Crystal  Case  Theory  Result
isolated system of one neutral potassium atom and one neutral rhodium atom  lowest electronic state found, spin-unrestricted  scalar-relativistic r2SCAN  expectation value of S² (2 Å apart) 0.06; expectation value of S² (2.2 Å apart) 2.01
isolated system of one neutral strontium atom and one neutral barium atom  lowest electronic state found, spin-unrestricted  scalar-relativistic r2SCAN  expectation value of S² (3.75 Å apart) 1.21
isolated system of one neutral boron atom and one neutral magnesium atom  lowest electronic state found, spin-unrestricted  scalar-relativistic r2SCAN  expectation value of S² (0.07 Å apart) 0.76; expectation value of S² (0.1 Å apart) 0.76; expectation value of S² (0.125 Å apart) 0.76; expectation value of S² (0.15 Å apart) 0.76; expectation value of S² (0.2 Å apart) 0.77; expectation value of S² (0.25 Å apart) 3.76
isolated system of one neutral nitrogen atom and one neutral calcium atom  lowest electronic state found, spin-unrestricted  scalar-relativistic r2SCAN  expectation value of S² (0.9 Å apart) 0.75; expectation value of S² (1 Å apart) 0.75; expectation value of S² (1.1 Å apart) 0.75; expectation value of S² (1.2 Å apart) 0.75; expectation value of S² (1.3 Å apart) 0.75; expectation value of S² (1.4 Å apart) 0.75
isolated system of one neutral beryllium atom and one neutral iodine atom  lowest electronic state found, spin-unrestricted  scalar-relativistic r2SCAN  expectation value of S² (0.45 Å apart) 0.75; expectation value of S² (0.5 Å apart) 0.75; expectation value of S² (0.6 Å apart) 0.75; expectation value of S² (0.7 Å apart) 0.75; expectation value of S² (0.8 Å apart) 0.75; expectation value of S² (0.9 Å apart) 0.76
isolated system of one neutral strontium atom and one neutral tantalum atom  lowest electronic state found, spin-unrestricted  scalar-relativistic r2SCAN  expectation value of S² (0.8 Å apart) 0.75; expectation value of S² (0.9 Å apart) 3.76; expectation value of S² (1 Å apart) 3.76; expectation value of S² (1.1 Å apart) 0.76; expectation value of S² (1.2 Å apart) 3.76; expectation value of S² (1.3 Å apart) 3.76